PBEsol ΔSCF on r²SCAN+rVV10 geometries gives a surface Al atom (bonded to 3 O, and to Cl of the adsorbate; 0.1 Å below the adsorbate-free surface's top heavy atom) beside reacted SiH2Cl2 (split into ClH2Si (on O) and Cl (on Al)) on clean amorphous Al2O3 (θ = 0.90 nm⁻²) (remark: its lab check passed, but had no case like this; one small patch, and a learned potential made the glass; other products may be lower) an EB(Al 2p3/2) − EB(substrate Al 2p3/2) of -0.05 eV.